Computed values

- BeGaSiN3 (No. 4): a calculation of effective masses (r2SCAN on HSE06's structure, without spin-orbit coupling) VB1–VB2 splitting at the VBM 0.03 eV
- sodium lithium magnesium telluride NaLi5MgTe4 (No. 15): r²SCAN VB1–VB2 splitting at the VBM 0.00 eV
- Cs2Rb3Na2Ag8V5O20 (I222): r2SCAN+rVV10 VB1–VB2 splitting at the VBM 0.27 eV
- SiC (No. 61): a calculation of effective masses (r2SCAN on HSE06's structure, without spin-orbit coupling) VB1–VB2 splitting at the VBM 0.22 eV
- BN (No. 160): a calculation of effective masses (r2SCAN on HSE06's structure, without spin-orbit coupling) VB1–VB2 splitting at the VBM 0.00 eV
- potassium lithium magnesium telluride KLiMgTe2 (No. 119): r²SCAN VB1–VB2 splitting at the VBM 0.76 eV
- eulytine (Bi4Si3O12): a calculation of effective masses (r2SCAN on HSE06's structure, without spin-orbit coupling) VB1–VB2 splitting at the VBM 0.00 eV
- lithium magnesium telluride Li6MgTe4 (No. 137): r²SCAN VB1–VB2 splitting at the VBM 0.00 eV
- antifluorite Li2Te (No. 225): r²SCAN VB1–VB2 splitting at the VBM 0.00 eV
- BeAl2SiN4 (No. 7): a calculation of effective masses (r2SCAN on HSE06's structure, without spin-orbit coupling) VB1–VB2 splitting at the VBM 0.12 eV
- Ag16Cd7PdSi8Se24S8 (No. 8): r²SCAN VB1–VB2 splitting at the VBM 0.17 eV, minimum splitting between the top two valence bands near the VBM 0.07 eV, splitting between the spin-up and spin-down valence band maxima 0.00 eV
- spinel Si3N4: a calculation of effective masses (r2SCAN on HSE06's structure, without spin-orbit coupling) VB1–VB2 splitting at the VBM 0.48 eV